DFT results

Ca2Fe2O5 in Pbam; r2SCAN+U; distance to the next valence band of its spin: 0.00 eV
K3Mg2US6 in C2/m; DFT (r2SCAN); distance to the next valence band of its spin: 0.53 eV; distance to the valence top of the other spin: 0.58 eV
ZnNiF5 in P21/c; r2SCAN+U; distance to the next valence band of its spin: 0.00 eV
NH5VSe2O7 in P21/m; r2SCAN+U; distance to the next valence band of its spin: 0.95 eV
Na3NpO4 in Fmmm; DFT (r2SCAN); distance to the next valence band of its spin: 0.18 eV
MnSc2Se4 in C2/m; DFT (r2SCAN); distance to the next valence band of its spin: 0.00 eV
Na2AgPtO4 in P2/m; DFT (r2SCAN); distance to the next valence band of its spin: 0.08 eV
NiFeSe4 in P21/c; DFT (r2SCAN); distance to the next valence band of its spin: 0.11 eV
Rb3Mn2H9 in R-3c; DFT (r2SCAN); distance to the next valence band of its spin: 0.00 eV
Sr2CdPuO6 in P21/c; DFT (r2SCAN); distance to the next valence band of its spin: 0.00 eV
Mg14CoMnO16 in P4/mmm; r2SCAN+U; distance to the next valence band of its spin: 0.12 eV
ZnFe2(SO4)4·14H2O in P-1; r2SCAN+U+rVV10; distance to the next valence band of its spin: 0.01 eV